## AsGe₂SbTe₅ [P3m1, #156], In substitutional on Ge (site 2 of 2), 1 out of 8
r²SCAN results
remark: doubtful: it includes the strain energy of another functional's geometry
substitution energy: -0.62 eV

## NbSSe [P63mc], sheet, 4 layers
PBE+D3(BJ) results
cleavage energy Ecl: 0.63 J m⁻²

## Hf₆InN₈Zr [I4/mmm, #139], neutral Hf-site vacancy, 32-atom host supercell, chemical potentials taken from the elemental phases
MACE-MPA-0 (machine-learned potential) results
formation enthalpy: 2.22 eV

## ScAlN2 [Cm], neutral Sc vacancy (site 3 of 3), 36-atom cell
r²SCAN results
average nearest-neighbor outward relaxation at the defect site: 0.105 angstrom
greatest distance moved by any host atom: 0.139 angstrom

## GaN₂OP [Cm, #8]
GGA-PBEsol results
computed electronic band gap: 3.85 eV

## ordered Ta₀.₅Nb₀.₅P [Cm, #8]
GGA-PBEsol results
remark: without LO-TO splitting
maximum zone-center phonon frequency (no LO-TO splitting): 431 1/cm

## orthorhombic iron tetraboride (010), thickness t = 10.5 Å
GGA-PBEsol results
remark: doubtful
work function: 5.83 eV

## AlCu [R3̄m, #166], neutral Cu-site vacancy, Al-rich limit, 32-atom supercell
PBE+D3(BJ) results
remark: doubtful: it includes the strain energy of another functional's geometry
formation enthalpy: 0.98 eV

## rocksalt hafnium nitride (001) [Fm3̄m, #225], thickness t = 6.8 Å
GGA-PBEsol results
surface energy per unit area: 1.66 J m⁻²

## titanium monosilicide (010) [Cmmm, #65], thickness t = 4.1 Å
r²SCAN results
avg. NN distance rNN: 2.610 angstrom
film thickness t from the outermost nuclear positions: 2.093 angstrom
minimum interatomic distance: 2.588 angstrom

## CCaFKO₃, (112̄0)-oriented film, about 8 Å thick, with selenium in place of the outermost oxygen
HSE results
computed electronic band gap: 3.73 eV

## ordered Bi₂Se₀.₅Te₂.₅, neutral Bi-site vacancy (next to 2 Se and 4 Te) in a sheet, 20 atoms per supercell
HSE06+D3(BJ) results
remark: doubtful: the cell, or its vacuum, may be too small for this result
ionization potential (IP): 5.61 eV